First-principles data

HfTa2C3 in Immm, #71, Cu as a dilute alloying solute by r²SCAN → E_sol(Cu) 2.95 eV, Cu solution enthalpy at saturation 2.95 eV, ΔV_rel(Cu) 8.5 Å³, ΔH_sol(saturation) − ΔH_sol(elemental reference) 0.00 eV
Ta3SiC2 in P63/mmc, #194, Cu as a dilute alloying solute by r²SCAN → E_sol(Cu) -0.19 eV, Cu solution enthalpy at saturation -0.01 eV, ΔV_rel(Cu) -0.3 Å³, ΔH_sol(saturation) − ΔH_sol(elemental reference) 0.19 eV
VFeB6 in Pmmn, #59, Cu as a dilute alloying solute by r²SCAN → E_sol(Cu) 1.54 eV, Cu solution enthalpy at saturation 1.54 eV, ΔV_rel(Cu) 1.0 Å³, ΔH_sol(saturation) − ΔH_sol(elemental reference) 0.00 eV
Ti3WC4 in R-3m, #166, Cu as a dilute alloying solute by r²SCAN → E_sol(Cu) 3.36 eV, Cu solution enthalpy at saturation 3.36 eV, ΔV_rel(Cu) 8.9 Å³, ΔH_sol(saturation) − ΔH_sol(elemental reference) 0.00 eV
HfW7 in C2/m, #12, Cu as a dilute alloying solute by r²SCAN → E_sol(Cu) 1.22 eV, Cu solution enthalpy at saturation 1.29 eV, ΔV_rel(Cu) -6.1 Å³, ΔH_sol(saturation) − ΔH_sol(elemental reference) 0.07 eV
tetragonal dichromium boride, Cu as a dilute alloying solute by r²SCAN → E_sol(Cu) 1.20 eV, Cu solution enthalpy at saturation 1.20 eV, ΔV_rel(Cu) 0.6 Å³, ΔH_sol(saturation) − ΔH_sol(elemental reference) 0.00 eV
Ti9B4C7 in R-3m, #166, Cu as a dilute alloying solute by r²SCAN → E_sol(Cu) 1.79 eV, Cu solution enthalpy at saturation 1.79 eV, ΔV_rel(Cu) 9.4 Å³, ΔH_sol(saturation) − ΔH_sol(elemental reference) 0.00 eV
alpha-zirconium in P63/mmc, #194, Cu as a dilute alloying solute by r²SCAN → E_sol(Cu) 0.54 eV, Cu solution enthalpy at saturation 0.92 eV, ΔV_rel(Cu) -13.2 Å³, ΔH_sol(saturation) − ΔH_sol(elemental reference) 0.38 eV